First-principles data

B1 SrO with 4 substitutional Ba on the Sr sublattice per 16-formula-unit supercell, one quasi-random cell, stress-free, space group P1 by DD-PBE0 on r2SCAN+rVV10 geometries (remark: not checked against measurements) => theoretical band gap 4.7 eV
wurtzite AlN with Be on 8.33% of the cation sites and Ti on 8.33% of the cation sites, stress-free, one quasi-random Al40Be4Ti4N48 cell by HSE06 on r2SCAN+rVV10 geometries (remark: this method missed its lab check) => theoretical band gap (counting any defect levels) 3.3 eV
HfO2 (Pca2₁) doped with Ti at 6.25% of the cation sublattice, clamped to the polar phase's (001) plane at +1% biaxial strain, in its own lowest orientation, one quasi-random Hf30Ti2O64 cell by HSE06 on r2SCAN+rVV10 geometries (remark: not checked against measurements) => theoretical band gap (counting any defect levels) 4.7 eV
wurtzite AlN with Mg on 12.5% of the cation sites and Zr on 12.5% of the cation sites, with the dopants filling whole columns along c, stress-free, Al36Mg6Zr6N48 cell by HSE06 on r2SCAN+rVV10 geometries (remark: this method missed its lab check) => theoretical band gap (counting any defect levels) 4.4 eV